Computed values

amorphous HfF₄ model, reaction Hf(OCH3)* + F* + Si(CH3)3(OCH3)(g) → Hf(OCH3)2* + SiF(CH3)3(g) at a top Hf atom (originally bonded to 6 F), lateral cell area of 1.39 nm² by rev-vdW-DF2//r²SCAN+rVV10 (remark: not checked against measurements; one site of one small amorphous model) → reaction energy of the ligand's uptake -0.45 eV
excess hydrogen atom in a-Ni₅₀Zr₅₀, averaged over cells by r²SCAN on a learned potential's geometries (remark: a learned potential made the glass; too high, as those sites weren't relaxed in DFT) → median energy of its other sites above the most stable 0.60 eV